* tetragonal As2 Ba1 Cu2 (I4/mmm, #139): PBE E_f -0.5 eV atom⁻¹